First-principles data

We ran LAK + Landauer transport on the zinc-containing Σ = 5 (001) twist boundary in face-centred cubic Ir (substituting for Ir, 1.35 solute atoms per nm²) (remark: the same calculation in r2SCAN missed its lab check on pure metals' clean boundaries; may not be converged) and found that its specific resistance added to the clean boundary's is 0.099 fΩ m², its specific resistance is 0.722 fΩ m², its mean electron reflection probability is 59.0 % and its Landauer conductance per area is 0.8170 ×10¹⁵ S/m².
When an ordered monolayer of the amine C8H19N (R-NH2 → RNH2*, R = octyl) on uncovered (0001) surface of the hexagonal phase of La₂O₃ (2.99 molecules per nm², 2 per cell) is calculated with rev-vdW-DF2 (remark: this kind of calculation missed its lab check; such tilts were far too large), the mean tilt of the tails from the surface normal is 58 degrees.
We ran r2SCAN on an O atom (bonded to 2 In and 1 Zn; 2.63 Å from the defect) at interstitial H (charge +1; as a hydroxyl; nearest metals In at 2.7 Å, In at 2.7 Å, In at 2.9 Å, Zn at 3.1 Å and In at 3.1 Å) in a-InGaZnO (In:Ga:Zn = 10:1:1) (remark: not checked against measurements; a learned potential made the glass; without the cell's charged background, about 0.2 eV higher per unit of positive charge; with the core hole its sign may differ) and found that its initial-state O 1s binding-energy shift (relative to its element's mean in the defect-free film) is -0.61 eV and its initial-state O 1s binding-energy shift (relative to the same atom without the defect) is 0.05 eV.
When Ti on Hf's site next to interstitial N in monoclinic HfO2 (P21/c) (net spin 0 μB at charge -1 and 1 μB at charge -2, in a metastable form at charge -1) is calculated with HISS (remark: one charge is never the lowest (negative U); such values missed their lab check), the emission width at 0 K (electron capture at charge -1) is 0.60 eV.
We ran LDA on HfO₂ (polar orthorhombic, No. 29) doped with Sc and Mo on 6.25% and 3.12% of the cation sites respectively (stress-free, one quasi-random Hf29Sc2MoO64 cell, uniform polarization reversal with the polar and spacer layers swapping roles) (remark: the same calculation in r2SCAN+rVV10 missed its lab check; another path to the same state is lower; real films switch at far lower fields) and found that its intrinsic coercive field from the path's steepest slope (forward) is 19.0 MV/cm and its intrinsic coercive field from the path's steepest slope (backward) is 19.7 MV/cm.
When a Cu-for-Ga substitution paired with the H interstitial in zinc-blende GaAs (charge -1, C3v symmetry) is calculated with PBEsol at r2SCAN's lattice, the bond length H-As (at the defect, 64-site cell, one k-point) is 1.565 Å.
When a Rh-for-Hf substitution in ordered Hf₀.₅Zr₀.₅O₂ (Pc) (net spin 1 μB at charge -4 and 0 μB at charge -5, in a metastable form at charge -4) is calculated with HSE06 (remark: it has rearranged away from the named sites; one charge is never the lowest (negative U); such barriers missed their lab check, and real ones can be far lower), the classical capture barrier from the configuration-coordinate curves (electron capture at charge -4) is 0.01 eV and the Marcus capture barrier (electron capture at charge -4) is 0.01 eV.
When the reaction Al(CH3CH(CH2)CH3)(acac)* → Al(acac)* + CH3CH(CH2)CH3* on Al-terminated Ni2Al3(10-11) (acac: acetylacetonate) is calculated with optB88-vdW//rev-vdW-DF2 (remark: the same calculation in rev-vdW-DF2 missed its lab check), the activation barrier from the adsorbed reactant is 1.30 eV.
When a Be-for-Ga substitution paired with a Si-for-Ga substitution in β-Ga₂O₃ (C2/m) (charge 0, at a 4-fold site of Ga, C1 symmetry, local vibrational mode: the 3rd highest of 4) is calculated with PBEsol at r2SCAN's lattice (remark: its lab check passed, but had no case like this; may lie within the host's longitudinal optical band), the harmonic wavenumber is 807 cm-1.
We ran r2SCAN+rVV10 on magnesium and hafnium co-doped Al₀.₇₅Sc₀.₂₅N, hexagonal BN-like polymorph with planarity enforced, 2.08% and 2.08% of cation sites respectively (stress-free, one quasi-random Al34Sc12HfMgN48 cell) and found that its mean Bader charge of Al is 2.51 e, its mean Bader charge of Sc is 1.88 e, its mean Bader charge of Mg is 1.70 e, its mean Bader charge of Hf is 2.38 e and its mean Bader charge of N is -2.33 e.
We ran rev-vdW-DF2 on a bilayer of GaSe-type Ga2SSe (Se-Ga-Ga-S from the bottom) on SnS2 in AbC BccB stacking (sites lettered from the bottom, anions in capitals, strained to a common lattice) (remark: not checked against measurements; sensitive to the choice of valence shells) and found that its energy relative to AbC AbbA stacking is 2.68 meV per unit cell and its interlayer spacing between the facing atomic planes is 3.109 Å.
When an O vacancy near the interface of amorphous Y2O3 on amorphous SiO2 (4.3 Å into the amorphous Y2O3 from interface 1, at a site bonded to 3 Y) is calculated with HISS (remark: one site in one model; the glass itself may hold the carrier; the same calculation in HSE06 missed its lab check), the transition level above valence band of amorphous Y2O3 (+1/0) is 4.90 eV.
We ran RPBE on r2SCAN geometries on the vanadium interstitial in ZrN (Fm3̄m) (remark: not checked against measurements) and found that its solution energy (against bulk V) is 7.50 eV.
We ran r2SCAN on an O atom (bonded to 3 In and 1 Ga at 1.91 to 2.41 Å) in amorphous In-Ga-Zn oxide (In:Ga:Zn = 1:4:1) (defect-free, quenched sample 4) (remark: such values missed their lab check; a learned potential made the glass) and found that its quadrupole coupling C_Q of ¹⁷O is -2.11 MHz and its field-gradient asymmetry η is 0.33.
We ran HSE06 ΔSCF on r2SCAN+rVV10 geometries on a C atom (in CH3; bonded to 3 H, and to Si of the surface) of reacted GaMe3 (split into C2H6BrGa (with Br from the slab, with no bond to the surface) and CH3 (on Si)) on Si(100)-(2×1), with one Br on each dimer atom (coverage 0.85 per nm²) (remark: not checked against measurements; other products may be lower) and found that its core-level C 1s binding-energy shift (relative to C bonded to 3 H and Ga in gaseous GaMe3) is -0.58 eV.
When P on In's site next to P on In's site in zinc-blende InP (F-43m) (charge -2, C1 symmetry, local vibrational mode: the highest of 10 found about its light atoms, shared by the defect's P and P) is calculated with RPBE at r2SCAN's lattice (remark: further local modes may be missing), the harmonic wavenumber (64-site cell, one k-point) is 484 cm-1.
We ran binary-encounter-Bethe (BEB) theory on G0W0 levels//ωB97X-D3(BJ) on gaseous GeMeI (name: iodo(methyl)germanium) (remark: not checked against measurements) and found that its electron energy at the peak of the ionization cross section is 55 eV.
When the reaction O-Zr(NMe2)(OH)2* + H2O → O-Zr(OH)3* + HNMe2 (co-reactant's ligand exchange; following O-H* + Zr(NMe2)4 → O-Zr(NMe2)3* + HNMe2 and then O-Zr(NMe2)3* + H2O → O-Zr(NMe2)2(OH)* + HNMe2 and then O-Zr(NMe2)2(OH)* + H2O → O-Zr(NMe2)(OH)2* + HNMe2; the grafted Zr is bonded to one O and one OH of the surface) on (101) face of α-cristobalite (SiO₂) bearing 4.9 single silanols (≡Si–OH) per square nanometre (1.63 nm² cell) is calculated with rev-vdW-DF2//r2SCAN+rVV10 (remark: r2SCAN+rVV10 missed its lab check on barriers), the activation barrier (from the adsorbed state) is 0.36 eV, the transition-state energy (relative to the separated reactants) is -0.46 eV, the reverse barrier (from the adsorbed products) is 1.03 eV and the overall barrier (largest rise from any state to a later one, desorption included) is 0.97 eV.
When a vanadium-for-Si substitution in 3C-SiC (F4̄3m) (in its lowest form at each charge) is calculated with DD-r2SCAN (remark: not checked against measurements), the isotropic principal value of the elastic dipole (positive if it expands the crystal) (charge +1, Fermi level at the valence band top) is 2.7 eV.
We ran r2SCAN-D4//ωB97X-D3(BJ) on the gas-phase dissociation Ni(dmae)2 → Ni(dmae) + dmae (dmae: 2-dimethylaminoethoxo) (remark: not checked against measurements; the double hybrid and the other functionals disagree) and found that its bond dissociation energy at 0 K is 4.45 eV.
We ran r2SCAN on an O atom (bonded to 3 Ga; 2.05 Å from the defect) at interstitial H (charge +1; as a hydroxyl; nearest metals Ga at 2.5 Å, In at 2.6 Å, Ga at 2.7 Å, Ga at 2.8 Å and In at 3.2 Å) in a-In-Ga-O (cation ratio In:Ga = 1:2) (remark: not checked against measurements; a learned potential made the glass; without the cell's charged background, about 0.2 eV higher per unit of positive charge; with the core hole its sign may differ) and found that its initial-state O 1s binding-energy shift (relative to its element's mean in the defect-free film) is 0.53 eV and its initial-state O 1s binding-energy shift (relative to the same atom without the defect) is 0.33 eV.
We ran HSE06 on diffusion of interstitial Br in wurtzite BeO (P6₃mc) (path: the lowest for long-range travel within one plane, charge +1) (remark: not checked against measurements) and found that its migration barrier is 2.25 eV.
We ran RPBE + harmonic transition-state theory on rescaled r2SCAN geometries and vibrations on an extra F atom in amorphous Ta50C25N25 (mean over cells, no tunneling) (remark: not checked against measurements; a site's energy may be too low, if the glass itself settled; a most stable site has a host atom moved to another place, and a lower one may have been missed; an unconverged hop may be higher; the glass itself settled at a site, which makes this unsure; for H in metallic glasses such barriers are mostly above the measured ones; a learned potential made the glass; may be off by several orders of magnitude) and found that its log10 of the diffusivity in m²/s (25 °C) is -53.3, its log10 of the diffusivity in m²/s (100 °C) is -44.0 and its log10 of the diffusivity in m²/s (400 °C) is -27.5.
We ran rev-vdW-DF2 on a parallel bilayer of Sb2Te3 in AbCaB AbCaB stacking (sites lettered from the bottom, anions in capitals) (remark: not checked against measurements) and found that its valence band maximum relative to the vacuum above is -4.945 eV and its conduction band minimum relative to the vacuum above is -4.483 eV.